Calculated properties

When the reaction MoCp2H2 → C10H11Mo* + H* (by C-H scission; MoCp2H2 = bis(cyclopentadienyl)dihydridomolybdenum) at a full inhibitor layer of butanethiol (bound by BuSH → C4H9S* + ½ H2; 6.1 per nm²), less one molecule per cell, on bare W(110) (1.48 nm² cell, gas at 10 Pa) is calculated with transition-state theory on rev-vdW-DF2//r²SCAN+rVV10 (remark: not checked against measurements; an unconfirmed saddle; assumes that the H is carried off; the inhibitors move aside, over an unknown barrier; the reference layer relaxed to a lower form; with estimated vibrations), the log10(r_net / s⁻¹) per site at 150 °C, competing reactions neglected is -8.8, the log10(r_net / s⁻¹) per site at 250 °C, competing reactions neglected is -7.3 and the log10(r_net / s⁻¹) per site at 350 °C, competing reactions neglected is -6.2. When the reaction O-H* + Mo(PhEt)2 → O-Mo(PhEt)(PhEt·H)* (Mo(PhEt)2 = bis(ethylbenzene)molybdenum) on β-Si3N4(0001) with 6.0 OH/nm² and 6.0 NH/nm² (lateral cell area 1.50 nm², under 10 Pa of gas) is calculated with transition-state theory on rev-vdW-DF2//r²SCAN+rVV10 (remark: this method missed its lab check on sticking probabilities; a lower path may exist; the product can fall back, so it assumes a further step that takes 1 s; the slab has a lower form), the log10(r_net / s⁻¹) per site at 150 °C, competing reactions neglected is -14.2, the log10(r_net / s⁻¹) per site at 250 °C, competing reactions neglected is -14.4, the log10(r_net / s⁻¹) per site at 350 °C, competing reactions neglected is -14.5 and the log10(r_net / s⁻¹) per site at 450 °C, competing reactions neglected is -14.6. When the reaction Ru(C6H6)(chd) → C12H13Ru* + H* (by C-H scission; Ru(C6H6)(chd) = (benzene)(1,3-cyclohexadiene)ruthenium) on bare C54-TiSi2(001) (1.57 nm² cell, gas at 10 Pa) is calculated with transition-state theory on optB88-vdW//r²SCAN+rVV10 (remark: r2SCAN+rVV10 missed its lab check on sticking probabilities; a higher saddle may lie on the way; assumes that the H is carried off; the adsorbed molecule has a nearly broken bond; the slab has a lower form), the log10(r_net / s⁻¹) per site at 150 °C, competing reactions neglected is 4.2, the log10(r_net / s⁻¹) per site at 250 °C, competing reactions neglected is 4.2, the log10(r_net / s⁻¹) per site at 350 °C, competing reactions neglected is 4.1 and the log10(r_net / s⁻¹) per site at 450 °C, competing reactions neglected is 4.1. When the reaction Ru(tmm)(CO)3 → Ru(tmm)(CO)2* + CO (Ru(tmm)(CO)3 = tricarbonyl(trimethylenemethane)ruthenium) on F-terminated amorphous HfO2 (6.7 F nm⁻²) (lateral cell area 1.19 nm², under 10 Pa of gas) is calculated with transition-state theory on optB88-vdW//r²SCAN+rVV10 (remark: r2SCAN+rVV10 missed its lab check on sticking probabilities; one patch of a glass that a learned potential made; the slab has a lower form), the log10(r_net / s⁻¹) per site at 150 °C, competing reactions neglected is -8.6, the log10(r_net / s⁻¹) per site at 250 °C, competing reactions neglected is -7.2, the log10(r_net / s⁻¹) per site at 350 °C, competing reactions neglected is -6.2 and the log10(r_net / s⁻¹) per site at 450 °C, competing reactions neglected is -5.4. When the reaction Al(iBu)3 → Al(iBu)2* + iBu* (Al(iBu)3 = triisobutylaluminium) on clean copper (111) surface (lateral cell area 1.48 nm², under 10 Pa of gas) is calculated with transition-state theory on optB88-vdW//r²SCAN+rVV10 (remark: r2SCAN+rVV10 missed its lab check on sticking probabilities; the product can fall back, so it assumes a further step that takes 1 s), the log10(r_net / s⁻¹) per site at 150 °C, competing reactions neglected is -0.8, the log10(r_net / s⁻¹) per site at 250 °C, competing reactions neglected is -0.6, the log10(r_net / s⁻¹) per site at 350 °C, competing reactions neglected is -1.8 and the log10(r_net / s⁻¹) per site at 450 °C, competing reactions neglected is -3.5. We ran transition-state theory on optB88-vdW//r²SCAN+rVV10 on the reaction C3H7ClSi* → C3H7* + ClSi* at a full inhibitor layer of trichloro(propyl)silane (bound by Si(nPr)Cl3 → SiC3H7Cl* + 2 Cl*; 1.3 per nm²) on clean ruthenium (0001) surface (supercell area of 1.57 nm²) (remark: r2SCAN+rVV10 missed its lab check on layers' densities and losses; a higher saddle may lie on the way; an unconfirmed saddle; the product can fall back, so it assumes a further step that takes 1 s; the products may lie far above their lowest places; with estimated vibrations) and found that its log10(r_net / s⁻¹) per site at 150 °C, competing reactions neglected is -4.1 and its log10(r_net / s⁻¹) per site at 350 °C, competing reactions neglected is -2.8. When the reaction Ru(PhEt)(Et-chd·H)* + H2 → Ru(Et-chd·H)(H2)* + PhEt (with the co-reactant's H-H bond parted) on amorphous TiO2 surface with OH groups at a density of 4.1 nm⁻², following the adsorption step Ru(PhEt)(Et-chd) + O-H* → O-Ru(PhEt)(Et-chd·H)* (lateral cell area 1.46 nm², under 10 Pa of gas) is calculated with transition-state theory on r²SCAN+rVV10 (remark: not checked against measurements; a lower path may exist; an approximate top, which may be no true saddle; one patch of a glass that a learned potential made; the precursor's own reaction is doubtful), the log10(r_net / s⁻¹) per site at 150 °C, competing reactions neglected is -10.8, the log10(r_net / s⁻¹) per site at 250 °C, competing reactions neglected is -8.0, the log10(r_net / s⁻¹) per site at 350 °C, competing reactions neglected is -6.0 and the log10(r_net / s⁻¹) per site at 450 °C, competing reactions neglected is -4.6. When the reaction MoH(C5H5)2* + H2 → MoH2(C5H5)2* + H* (with that H on an atom that held the fragment, and then MoC10H12 leaves to the gas) on product state of O-H* + MoCp2H2 → O-MoH(C5H5)2* + H2 on a-SiO2 at 4.1 OH nm⁻² (lateral cell area 1.45 nm², under 10 Pa of gas) is calculated with transition-state theory on rev-vdW-DF2//r²SCAN+rVV10 (remark: not checked against measurements; an approximate top, which may be no true saddle; an upper limit; one patch of a glass that a learned potential made; the precursor's own reaction is doubtful; the slab has a lower form), the log10(r_net / s⁻¹) per site at 150 °C, competing reactions neglected is -10.0, the log10(r_net / s⁻¹) per site at 250 °C, competing reactions neglected is -7.5, the log10(r_net / s⁻¹) per site at 350 °C, competing reactions neglected is -5.7 and the log10(r_net / s⁻¹) per site at 450 °C, competing reactions neglected is -4.4. When the reaction Ru(dmpd)* + H2 → RuH(dmpd)* + H* (with that H on an atom that held the fragment) on hydroxylated monoclinic ZrO2(-111), with 4.5 bridging OH per nm², carrying the product of O-H* + Ru(dmpd)2 → O-Ru(dmpd)* + Hdmpd (lateral cell area 1.33 nm², under 10 Pa of gas) is calculated with transition-state theory on HSE06-D3(BJ)//r²SCAN+rVV10 (remark: not checked against measurements; includes a rearrangement of the surface; the precursor's own reaction is doubtful; the product can fall back, so it assumes a further step that takes 1 s), the log10(r_net / s⁻¹) per site at 150 °C, competing reactions neglected is -4.9, the log10(r_net / s⁻¹) per site at 250 °C, competing reactions neglected is -6.0, the log10(r_net / s⁻¹) per site at 350 °C, competing reactions neglected is -6.7 and the log10(r_net / s⁻¹) per site at 450 °C, competing reactions neglected is -7.3. We ran transition-state theory on HSE06-D3(BJ)//r²SCAN+rVV10 on the reaction Si-H* + Ge2H6 → Si-GeH3* + GeH4 on (110) face of silicon in which every outermost atom carries one hydrogen atom (lateral cell area 1.25 nm², under 10 Pa of gas) (remark: r2SCAN+rVV10 missed its lab check on sticking probabilities; a lower path may exist; an upper limit; with estimated vibrations) and found that its log10(r_net / s⁻¹) per site at 150 °C, competing reactions neglected is -24.3, its log10(r_net / s⁻¹) per site at 250 °C, competing reactions neglected is -19.5, its log10(r_net / s⁻¹) per site at 350 °C, competing reactions neglected is -16.2 and its log10(r_net / s⁻¹) per site at 450 °C, competing reactions neglected is -13.9. We ran transition-state theory on r²SCAN+rVV10 on the reaction O-[C6H11]* + Ru(EtCp)2 → O-Ru(EtCp)* + [C6H11]EtCp (Ru(EtCp)2 = bis(ethylcyclopentadienyl)ruthenium) at a full inhibitor layer of 3-hexyne (bound by hexyne + H* → C6H11*; 3.1 per nm²) on H/O/TiN(111) with a full O layer on the next-layer N sites and an H:O ratio of 1:3, H sitting on O (lateral cell area 1.62 nm², under 10 Pa of gas) (remark: not checked against measurements; from a constrained structure, not a true saddle; other bonds change too; the final products' energy is unknown; with estimated vibrations) and found that its log10(r_net / s⁻¹) per site at 150 °C, competing reactions neglected is -76.0, its log10(r_net / s⁻¹) per site at 250 °C, competing reactions neglected is -61.6 and its log10(r_net / s⁻¹) per site at 350 °C, competing reactions neglected is -51.8. We ran transition-state theory on r²SCAN+rVV10 on the reaction [C2H6N]* + HfCl4 → Cl* + [C2H6N]HfCl3 at a full inhibitor layer of bis(dimethylamino)dimethylsilane (bound by SiMe2(NMe2)2 → SiC4H12N* + C2H6N*; 1.3 per nm²) on pristine cubic TaN(100), distorted (lateral cell area 1.54 nm², under 10 Pa of gas) (remark: not checked against measurements; from a constrained structure, not a true saddle; in the adsorbed product the ligand only bridges to the surface; its electronic state is in doubt; the ideal slab's distortion is peculiar to this cell; the true top may be higher; with estimated vibrations) and found that its log10(r_net / s⁻¹) per site at 150 °C, competing reactions neglected is -4.6, its log10(r_net / s⁻¹) per site at 250 °C, competing reactions neglected is -1.2 and its log10(r_net / s⁻¹) per site at 350 °C, competing reactions neglected is 0.7. When the reaction [C4H9S]* + Ru(tmm)(CO)3 → [C4H9S]Ru(tmm)(CO)2* + CO (Ru(tmm)(CO)3 = tricarbonyl(trimethylenemethane)ruthenium) at a full inhibitor layer of butanethiol (bound by BuSH + OH* → C4H9S* + H2O; 4.1 per nm²) on amorphous MoO3, OH coverage 4.1 nm⁻² (native MoOx model) (lateral cell area 1.46 nm², under 10 Pa of gas) is calculated with transition-state theory on optB88-vdW//r²SCAN+rVV10 (remark: not checked against measurements; from a constrained structure, not a true saddle; one patch of a glass that a learned potential made; with estimated vibrations), the log10(r_net / s⁻¹) per site at 150 °C, competing reactions neglected is -16.5, the log10(r_net / s⁻¹) per site at 250 °C, competing reactions neglected is -13.3 and the log10(r_net / s⁻¹) per site at 350 °C, competing reactions neglected is -11.0. We ran transition-state theory on optB88-vdW//r²SCAN+rVV10 on the reaction MoO2Cl2 → MoO2Cl* + Cl* at a full inhibitor layer of (dimethylamino)trimethylsilane (bound by SiMe3(NMe2) → SiC5H14N* + ½ H2; 1.9 per nm²) on clean iridium (111) surface (lateral cell area 1.59 nm², under 10 Pa of gas) (remark: not checked against measurements; from a constrained structure, not a true saddle; the inhibitors move aside, over an unknown barrier; the product can fall back, so it assumes a further step that takes 1 s; the top may be a constrained point on the way into the layer; with estimated vibrations) and found that its log10(r_net / s⁻¹) per site at 250 °C, competing reactions neglected is -2.9, its log10(r_net / s⁻¹) per site at 400 °C, competing reactions neglected is -5.3 and its log10(r_net / s⁻¹) per site at 550 °C, competing reactions neglected is -6.7. We ran transition-state theory on optB88-vdW//r²SCAN+rVV10 on the reaction HfCl4 → HfCl3* + Cl* at a full inhibitor layer of (dimethylamino)trimethylsilane (bound by SiMe3(NMe2) → SiC3H9* + C2H6N*; 1.1 per nm²) on (2×1) oxygen-covered Mo(110) surface (½ ML in threefold sites) (lateral cell area 1.82 nm², under 10 Pa of gas) (remark: not checked against measurements; the product can fall back, so it assumes a further step that takes 1 s; with estimated vibrations) and found that its log10(r_net / s⁻¹) per site at 150 °C, competing reactions neglected is 0.2, its log10(r_net / s⁻¹) per site at 250 °C, competing reactions neglected is -2.4 and its log10(r_net / s⁻¹) per site at 350 °C, competing reactions neglected is -4.2. When the reaction O-H* + MoCl5 → O-MoCl4* + HCl at a full inhibitor layer of (dimethylamino)dimethyl(3,3,3-trifluoropropyl)silane (bound by SiMe2(C2H4CF3)(NMe2) + H* → SiC5H10F3* + C2H7N; 1.8 per nm²) on amorphous Al2O3 with 7.2 OH per nm² (1.11 nm² cell, gas at 10 Pa) is calculated with transition-state theory on HSE06-D3(BJ)//r²SCAN+rVV10 (remark: not checked against measurements; an unconfirmed saddle; one patch of a glass that a learned potential made; the slab has a lower form; with estimated vibrations), the log10(r_net / s⁻¹) per site at 250 °C, competing reactions neglected is -4.4, the log10(r_net / s⁻¹) per site at 400 °C, competing reactions neglected is -3.8 and the log10(r_net / s⁻¹) per site at 550 °C, competing reactions neglected is -3.5.